Task: estimate the DFT-r2SCAN result for tetragonal YOCl (P4/nmm).
Answer: average Y Bader charge 2.22 e, average O Bader charge -1.41 e and average Cl Bader charge -0.81 e

Q: What does DFT-r2SCAN give for Sc6Rh7Al16 (Fm-3m, #225)?
A: The average Sc Bader charge is 1.43 e, the average Rh Bader charge is -4.37 e and the average Al Bader charge is 1.38 e.

Q: What does DFT-r2SCAN give for Sc2PdGa8 (P4/mmm, #123)?
A: The average Sc Bader charge is 1.42 e, the average Pd Bader charge is -0.95 e and the average Ga Bader charge is -0.24 e.

Q: What does r2SCAN+rVV10 give for K2PdICl3 (Amm2, #38)?
A: The average K Bader charge is 0.86 e, the average Pd Bader charge is 0.49 e, the average I Bader charge is -0.35 e and the average Cl Bader charge is -0.62 e.